Simulation summary

Formula & Symmetry & Theory & Intensity reflection coefficient at 450 nm [%] & Intensity reflection coefficient at 550 nm [%] & Intensity reflection coefficient at 633 nm [%] & Intensity reflection coefficient at 650 nm [%] \\
\hline
BaPt2CuGa4 & R-3m & r2SCAN meta-GGA & 37 & 55 & 61 & 62 \\
LaIn2Pb & P4/mmm & r2SCAN meta-GGA & 61 & 71 & 74 & 73 \\
Ru3Ir & P6_3/mmc & r2SCAN meta-GGA & 73 & 70 & 65 & 65 \\
BaAgTe2Se4 & I-42m & r²SCAN+rVV10 & 32 & 34 & 40 & 41 \\
LaPdGa2Ge & Imm2 & r2SCAN meta-GGA & 57 & 55 & 54 & 54 \\
Ir3PtCu2B3 & Amm2 & r2SCAN meta-GGA & 49 & 51 & 53 & 54 \\
LaMgAg4In2 & R-3m & r2SCAN meta-GGA & 52 & 53 & 59 & 60 \\
VFe2 & I4/mmm & r2SCAN meta-GGA & 51 & 51 & 52 & 52 \\